WGeSiO₆ [P2] (-1.5% uniaxial strain along [001]) was studied in GGA-PBE, where its unit-cell parameter a equals 4.677 Å, its lattice parameter b equals 6.468 Å, its lattice parameter c equals 5.257 Å, its volumetric mass density equals 4.291 g/cc, its mean nearest-neighbour distance equals 1.704 Å and its d_min(Si–first shell) equals 1.635 Å.